Computed values

Ni2PdMn (P4/mmm, No. 123), neutral Mn-site vacancy, supercell of 32 atoms | r2SCAN | average DOS within approximately ±0.4 eV of the Fermi level: 0.734 states/eV per atom | spin polarization near the Fermi level: -52.05 % | total spin magnetic moment of the cell: 40.16 Bohr magnetons | maximum spin magnetic moment on a single atom: 3.932 Bohr magnetons
Ti3Zr3SiAs2 (P31m, No. 157), P at the As position, 1 out of 6 | HISS | average DOS within approximately ±0.4 eV of the Fermi level: 0.312 states/eV per atom
Cr3WNb4N4 (Amm2, No. 38) | LDA | average DOS within approximately ±0.4 eV of the Fermi level: 0.378 states/eV per atom
AgZn2MnS4 (I-42m), Ga substituting for Zn, 1 in 8 | vdW-DF-C09 | average DOS within approximately ±0.4 eV of the Fermi level: 0.277 states/eV per atom | spin polarization near the Fermi level: 97.99 % | total spin magnetic moment of the cell: 17 Bohr magnetons | maximum spin magnetic moment on a single atom: 3.954 Bohr magnetons
CuSr2O3 (Immm, No. 71), Sc at the Cu position, 1 out of 5 | AM05 (remark: doubtful: the average over energy may be far from the value at the Fermi level itself, and can even change the other way) | average DOS within approximately ±0.4 eV of the Fermi level: 0.186 states/eV per atom
RuZr6S (P-1, No. 2) | BEEF-vdW | average DOS within approximately ±0.4 eV of the Fermi level: 0.782 states/eV per atom
HfTaSb2 (P21) | HISS | average DOS within approximately ±0.4 eV of the Fermi level: 0.355 states/eV per atom | alloy formation enthalpy from the P213 parent compounds HfSb and TaSb: -7.427 meV/atom
ScAuGa (P63/mmc), neutral Au-on-Ga antisite, 36-atom cell | r2SCAN+D3(BJ)-ATM | average DOS within approximately ±0.4 eV of the Fermi level: 0.462 states/eV per atom